DFT results

r²SCAN+rVV10 run on a-InGaZnO4 with 6.9 surface OH sites per nm², band of the bend of OH bonded to Al and Zn (the lower in wavenumber of 2 such; one mode per cell) at the reacting site after the step O-AlCl2* + H2O → O-AlCl(OH)* + HCl (earlier: AlCl3 monomer binds at O-H and loses Cl as HCl), computational cell 1.2 nm² in area (remark: one small patch, and a learned potential made the glass; noisy force constants; the product may have lower forms) finished: share of the named motion in the band = 64 %
r²SCAN+rVV10 run on (101)-oriented alpha-cristobalite SiO2 with 4.9 Q3 Si-OH surface sites per nm², band of the bend of CH bonded to two C and Hf (mixed with the C-C stretch of CH bonded to two C and Hf; the 3rd highest in wavenumber of 5 such; 2 modes per cell) at the reacting site after the step O-Hf(C5H5)(NMe2)(OH)* + H2O → O-Hf(C5H5)(OH)2* + HNMe2 (earlier: HfCp(NMe2)3 binds at O-H and loses NMe2 as HNMe2, then H2O replaces the grafted group's NMe2 with OH, releasing HNMe2), computational cell 1.6 nm² in area (remark: the product may have lower forms) finished: share of the named motion in the band = 59 %